Computed values

At the r²SCAN level, a (001) slab of TaPt2 in I4/mmm, tetragonal (film thickness 12.6 Å) shows a mean nearest-neighbor separation of 2.732 angstrom, a distance between the top and bottom atomic planes of the slab of 11.07 angstrom and a separation of the closest pair of atoms of 2.713 angstrom.

According to optB88-vdW, a (010) slab of Ca3Ir2Ge4 in C2/m, monoclinic (film thickness 6.4 Å) has a density of states N(E) averaged over approximately E_F ± 0.2 eV of 0.413 states/eV per atom.

At the r²SCAN level, a neutral vacant Ir site (Va_Ir) (next to 12 Ir) in RuIr3 in P4/mmm, tetragonal (periodic cell with 32 atoms) shows an average outward displacement of the defect's nearest neighbors of -0.021 angstrom and a maximum change in position of a host atom of 0.027 angstrom.

At the PET-MAD-S 1.6 (machine-learned potential) level, Ca2C2At in C2/c shows a min. optical phonon freq. at Γ (imag. as negative) of 52.54 1/cm.

At the r²SCAN+SOC level, a substitutional Cu impurity at the Ga site (Cu_Ga) (site 2 of 3) in Ga7Te10 in R32, rhombohedral (1 out of 14) (remark: doubtful: it includes the strain energy of another functional's geometry) shows a substitutional energy of 0.85 eV.

According to HISS, a (100) slab of Ba2MnB2O6 in C2/m, monoclinic (film thickness 12.5 Å) (remark: not the ground state) has a theoretical band gap E_g of 3.79 eV.

According to PBEsol, a substitutional Ta impurity at the Pt site (Ta_Pt) (4-fold site) in diplatinum silicide (Pt2Si) in P31m, trigonal (1 out of 18) has a density of states N(E) averaged over approximately E_F ± 0.4 eV of 0.328 states/eV per atom.

At the PBEsol level, BaHfAs2 in P6_3/mmc, hexagonal shows a stiffness matrix element C33 of 130.2 GPa, a stiffness matrix element C44 of 57.98 GPa, a Voigt-Reuss-Hill Poisson ratio ν_VRH of 0.265, an isotropic aggregate V_P of 4.002 km/s, a transverse sound velocity v_t of the polycrystalline aggregate of 2.263 km/s and a Debye temperature Θ_D from the average sound velocity of 255.1 K.